## C54-titanium disilicide
r²SCAN results
longest Ti bond length in the first coordination shell: 2.775 Å